Computed values

When an In atom (bonded to 5 O; 3.60 Å from the defect) at an O vacancy holding one H (charge -1; as H on metal; the missing O was bonded to 3 In and 1 Zn; nearest metals In at 1.7 Å, Zn at 2.1 Å, In at 2.5 Å, In at 2.6 Å and In at 3.4 Å) in amorphous In-Ga-Zn-O (In:Ga:Zn = 5:1:3) is calculated with DFT-r2SCAN (remark: not checked against measurements; a learned potential made the glass; it may ionize in a larger cell; metals trap two of the electrons, and in HSE06 such forms are almost never as stable as charge +1; without the cell's charged background, about 0.2 eV higher per unit of positive charge; with the core hole its sign may differ), the initial-state In 1s core-level binding energy shift relative to the In average in the defect-free film is 0.03 eV and the defect-induced initial-state shift in the In 1s binding energy of the same atom is -0.06 eV.
We ran PBEsol ΔSCF on r²SCAN+rVV10 geometries on a C atom (in C3H7O; bonded to H, O and 2 C) of reacted iPrOH (split into C3H7O (on Si) and H (on O)) on dried amorphous SiO2, with strained, exposed Si and 1.4 free OH per nm² (coverage 0.69 per nm²) (remark: not checked against measurements; one small patch, and a learned potential made the glass; the surface is metastable, as it has a lower form; other products may be lower) and found that its core-level C 1s binding-energy shift (relative to C bonded to H, O and 2 C in gaseous iPrOH) is 0.25 eV.